Simulation summary

Ba₂SeO₅ (#107) by evGW0 -> calculated band gap 5.02 eV